We ran LDA on monoclinic NiP2 in C2/c (remark: doubtful: the gap is so narrow that the bands may be inverted) and found that its electron band mass is 0.08 mₑ.
We ran GGA-PBE on rhombohedral ZrNbC2 in R-3m and found that its atomic volume is 12 A^3/atom.
When rhombohedral Zn4HgSe3Te2 in R3m is calculated with Stillinger-Weber (force field), the elastic constant C44 is 20.56 GPa.
When trigonal ordered Ta0.5Nb0.5N in P3m1 is calculated with MACE-MPA-0 (machine-learned potential), the modulus of rigidity (Hill average) is 42.80 GPa, the isotropic Young's modulus in the Voigt–Reuss–Hill (VRH) scheme is 120.8 GPa, the elastic constant C11 is 280.7 GPa, the elastic constant C12 is 198.7 GPa, the elastic constant C13 is 195.8 GPa and the elastic constant C33 is 301.9 GPa.